r²SCAN gives GaAl₄ in P3̄m1 a spin polarization of the current (negative for minority spin) of 0.00 %, a minimum plasma energy ħω_p over all directions of 9.62 eV, a maximum plasma frequency over all directions of 10.08 eV, a ρλ product of 6.9 10⁻¹⁶ Ω m², a ρ × λ (best axis) of 6.6 10⁻¹⁶ Ω m² and a resistivity–mean free path product along the least favorable axis of 7.6 10⁻¹⁶ Ω m².

r2SCAN+rVV10 predicts that YGe₃ in Cmcm has a spin polarization of the current (negative for minority spin) of 0.00 %, a vF (rms) of 8.48 10⁵ m/s, a minimum plasma energy ħω_p over all directions of 2.80 eV, a ρλ product of 16.7 10⁻¹⁶ Ω m², a ρ × λ (best axis) of 12.4 10⁻¹⁶ Ω m² and a resistivity–mean free path product along the least favorable axis of 40.8 10⁻¹⁶ Ω m².

r²SCAN gives CrRu in Pmma a spin polarization of the current (negative for minority spin) of 0.00 %, a minimum plasma energy ħω_p over all directions of 3.49 eV, a maximum plasma frequency over all directions of 4.50 eV, a ρλ product of 9.7 10⁻¹⁶ Ω m², a ρ × λ (best axis) of 8.0 10⁻¹⁶ Ω m² and a resistivity–mean free path product along the least favorable axis of 12.1 10⁻¹⁶ Ω m².

r²SCAN predicts that TaSiAs in P4/nmm has a spin polarization of the current (negative for minority spin) of 0.00 %, a minimum plasma energy ħω_p over all directions of 2.59 eV, a maximum plasma frequency over all directions of 3.05 eV, a ρλ product of 31.2 10⁻¹⁶ Ω m², a ρ × λ (best axis) of 28.6 10⁻¹⁶ Ω m² and a resistivity–mean free path product along the least favorable axis of 32.8 10⁻¹⁶ Ω m².